crystal & symmetry & theory & remark & result \\
\hline
Co2MnGe(110) contact to HfGeTe4(010) & - & r2SCAN+rVV10 with HSE06 band edges & this method failed a lab check: a barrier's change between two metals on one substrate & electron barrier 0.776 eV; hole barrier -0.124 eV \\
Bi3Se4(0001) on a Ta5N6(0001) substrate & - & r2SCAN+rVV10 & - & work of separation 2.10 J/m²; shortest distance across 2.59 Å; contact potential 1.04 eV \\
interface of CdTe with HgCdTe (25% Hg), pseudomorphic on Hg0.125Cd0.875Te(110) & - & HSE06 + spin-orbit coupling & - & electron barrier from the first layer into the second -0.329 eV; hole barrier from the first layer into the second -0.131 eV; calculated first layer's gap 1.27 eV; calculated second layer's gap 0.806 eV \\
LiTl(100) on a Li(100) substrate, coincidence cell 3 & - & r2SCAN+rVV10 & - & work of separation 1.66 J/m²; shortest distance across 2.88 Å; contact potential 0.717 eV \\
NbSb2(20-1) on a BaMoO4(101) substrate & - & r2SCAN+rVV10 & - & shortest distance across 3.37 Å; interface dipole 0.917 eV \\
Pnma Ni2Si(001) on R3m KBrO3(11-20) & - & r2SCAN+rVV10 with HSE06 band edges & this method failed a lab check: a barrier's change between two metals on one substrate & electron barrier 1.79 eV; hole barrier 2.99 eV \\
NbAs2(001) on an Ag3PS4(010) substrate & - & r2SCAN+rVV10 & this method failed a lab check: work of separation & work of separation 1.78 J/m² \\
monoclinic aluminium niobate & #12 & r²SCAN & - & net moment 0.00 μB/atom \\